Calculated properties

compound  symmetry  case  experiment  functional  result
stannite-type Cu2HgSnTe4(110) surface  -  -  -  DFT (r2SCAN)  surface energy γ 0.3 J m⁻²
O24 Rh1 Sr8 Zr7(1-10) surface  P-1  -  -  DFT (r2SCAN)  surface energy γ 1.4 J m⁻²
ZrWO4  I41/amd  -  -  r2SCAN+U  D_calc 8.87 g/cm^3; formation energy ΔE_cp relative to the most competing phases 42 meV atom⁻¹
BeCdSi2P4  I-4  Ir on Be's site  -  the study of a defect in HSE06 (with r2SCAN's lattice and size correction)  HSE06 donor charge transition level below the conduction band minimum 1.45 eV; HSE06 acceptor ionisation energy of the defect, measured from the top of the valence band 1.22 eV; deepest defect level from the nearest band edge (HSE06) 0.84 eV
Ag8BiCd16Al7S32  I-42m  -  -  r2SCANh  bandgap calculated with spin–orbit coupling (SOC) 1.97 eV; D_calc 4.49 g/cm^3; formation energy ΔE_cp relative to the most competing phases 16 meV atom⁻¹
Heusler Ru2FeSi  -  -  ordered moment 3.7 μB (Heusler, L21/B2, for Fe, 4.2 K)  r2SCAN+rVV10  largest atom-resolved magnetic moment 3.21 μ_B; net magnetization 0.95 T; absolute value of the spin polarization at E_F 81 %; energy change from FM to the most stable non-FM ordering 106 meV per magnetic atom
F32 Hg7 Pd1 Rb16  P4/mmm  -  -  r2SCAN0  calculated VBM–CBM gap 4.4 eV
Br3 Eu1  Cmcm  -  -  r2SCAN+rVV10  cell volume per atom 29 Å3/atom